Computed values

Formula, Symmetry, System, Functional, Result
Mg3CdTe4, "P-43m, #215", Li in an interstitial position, "r²SCAN+rVV10, against HSE06's band edges", "depth of the donor charge transition level from the CBM 0.19 eV; acceptor level position above Ev 2.56 eV; min(ET − EV, EC − ET) for the deepest defect level 0.19 eV"
L12 MnPt3, Pm-3m, -, DFT (r2SCAN), energy cost of the most favourable interchange of two atoms of different species 1.21 eV